| formula | space group | functional | result |
|---|---|---|---|
| TeSeO₄ | Ima2, No. 46 | GGA-PBE | computed band gap 2.92 eV |
| intermetallic EuHgPb | P6₃mc, No. 186 | r²SCAN | formation energy -0.58 eV/atom |